Task: estimate the GGA-PBEsol result for Ti diffusion along the coincidence interface of Rh(111) with Ti-terminated TiN(111) (domain-matched at 16:13 surface unit cells, 13.9° twist, TiN carrying strains of -0.4% and -0.4%) (remark: the same calculation in r2SCAN missed its lab check; an idealized interface; metastable, as the host can rebuild around the defect).
Answer: migration barrier of the pair of substitutional Ti and a vacancy on Rh sites (along [-101]) 2.01 eV and migration barrier of the pair of substitutional Ti and a vacancy on Rh sites (along [1-21]) 2.01 eV

Task: estimate the GGA-PBEsol result for Ti diffusing along the Σ11 (113)[1$\bar{1}$0] STGB of fcc Rh (remark: the same calculation in r2SCAN missed its lab check).
Answer: migration barrier of the pair of substitutional Ti and a vacancy on Rh sites (along [1-10]) 0.97 eV and migration barrier of the pair of substitutional Ti and a vacancy on Rh sites (along [33-2]) 1.96 eV